Calculated properties

Calculations on substitutional Ag on the In site (Ag_In) in Ir₃InAl₂ (P4/mmm) (1 of 4 replaced) with LDA yield a density of electronic states g(E) within roughly 0.4 eV on either side of the Fermi level of 0.279 states/eV per atom.
With HSE06, we obtain for neutral vanadium on the Cr site in TiV₂Cr (P4/mmm) (32-atom supercell) a density of electronic states g(E) within roughly 0.4 eV on either side of the Fermi level of 1.010 states/eV per atom.